[DFT (LDA)] NaIrS2 (space group P-3m1), (11-20) surface, 9.1 Å film: electron affinity = 4.6 eV
[DFT-PBEsol] CuSO4, neutral V_Cu center in a sheet, 24-atom supercell: electron affinity = 7.3 eV
[DFT-HSE06] trigonal ScInSnF6 (space group P3), ultrathin sheet, 1 ML (remark: doubtful): electron affinity = 3.3 eV
[DFT-HSE06] Sc2S3, Bi_S center (3-fold site) in a sheet, 1 out of 21 (remark: doubtful): electron affinity = 5.1 eV